Si0.5Ge0.5(100) (2×1), H-capped on every dimer atom, with 3.3 nm⁻² of the H exchanged for Cl, recoil ejection of SiCl from the surface, surface-normal impulse toward the vacuum on all of SiCl, linked to the slab by 3 Si–Ge bonds, its Si located 1.93 Å below the uppermost atom, 1.22 nm² cell at 0 K by r²SCAN (remark: Bader's method divides the host's own bonds unreliably) → Bader charge of the kicked Si (before the kick) 0.95 e, mean Bader charge of the Ge bonded to it (before the kick) -0.11 e